DFT results

Compound  Space group  System  Functional  Remark  Result
YNb  Cm  -2% uniaxial strain along [100]  MACE-MPA-0 (machine-learned potential)  doubtful: it relaxed to a cell whose proportions differ from the given one's by over 8%  E_strain 1.818 meV per atom; longitudinal stress in uniaxial tension (+) or compression (−) -1.222 GPa
CuAgO2  #12  biaxially strained by -3% in the (001) plane  PET-OMAD-S (machine-learned potential)  -  E_strain 9.096 meV per atom; average in-plane stress (tensile positive) -3.842 GPa
Ruddlesden-Popper barium orthostannate  -  biaxially strained by -3.6% in the (001) plane  GGA-PBE  -  E_strain 27.91 meV per atom; average in-plane stress (tensile positive) -7.772 GPa
Al5BN6  #146  -1.2% [0001] uniaxial strain  GGA-PBEsol  -  E_strain 1.418 meV per atom; longitudinal stress in uniaxial tension (+) or compression (−) -3.771 GPa